Computed values

We ran SevenNet-0 (machine-learned potential) on BeHg3Te4 (I-42m) and found that its elastic constant C44 is 14.12 GPa, its Poisson's ratio (Hill average) is 0.365, its longitudinal speed of sound in a polycrystal is 2.613 km/s, its transverse speed of sound in a polycrystal is 1.204 km/s and its elastic Debye temperature is 126.5 K. When RhLi7 (Fm-3m) is calculated with PBEsol+DMFT, the calculated band gap is 0.00 eV. We ran GGA-PBEsol on Mn3ZnSeTe3 (P3m1) and found that its reflectance at 589 nm is 28.96 %, its refractive index at 589 nm is 3.308, its extinction coefficient at 589 nm is 0.260, its refractive index at 193 nm is 1.723 and its extinction coefficient at 193 nm is 1.880. When HfGeO4 (Cm) is calculated with LDA+U, the calculated smallest direct gap is 3.178 eV. When RuAgF6 (R-3) (+2.4% uniaxial strain along [0001]) is calculated with r²SCAN, the calculated band gap is 0.82 eV. We ran SCAN on MgHfPd2 (Fm-3m) and found that its density of states within about 0.2 eV of the Fermi level is 0.508 states/eV per atom and its mean Fermi velocity is 6.702 10⁵ m/s. We ran r²SCAN+SOC on NpCr2Ge2 (I4/mmm) and found that its magnetic moment is 0.69 μB/atom. We ran TPSS on Na2Sc2As2O (I4/mmm) (+3.6% uniaxial strain along [001]) and found that its density of states within about 0.2 eV of the Fermi level is 0.090 states/eV per atom. We ran GGA-PBEsol on Ca3ScPt4 (P4/mmm) and found that its lattice constant a is 3.330 Å, its lattice constant c is 14.05 Å, its density is 10.07 g/cm³ and its mean distance to the nearest neighbour is 2.884 Å. When Sn5Ge3O8 (P4mm) (+1.5% biaxial strain in the (001) plane, other dimensions held) is calculated with rev-vdW-DF2, the calculated smallest direct gap is 0.813 eV. When CsNaO2 (C2/c) is calculated with evGW0@r²SCAN, the calculated band gap is 4.44 eV. We ran GGA-PBEsol on TaC (P-62m) (on the lattice of TaN) and found that its calculated band gap is 0.00 eV. When Ta2Nb5 (I4/mmm) (+2% biaxial strain in the (001) plane, other dimensions held) is calculated with r²SCAN, the density of states within about 0.2 eV of the Fermi level is 1.447 states/eV per atom, the energy relative to the unstrained cell is 16.84 meV/atom and the mean in-plane stress, positive in tension is 7.535 GPa. We ran mBJ on BaAl2O4 (P6_322) (-2.4% biaxial strain in the (0001) plane) and found that its electron effective mass is 0.52 m_e. We ran SevenNet-0 (machine-learned potential) on Mo8Pd (I4/mmm) and found that its formation energy is -0.01 eV/atom. We ran GGA-PBEsol on CuScSnSe4 (Imma) and found that its volume is 23.2 Å³/atom.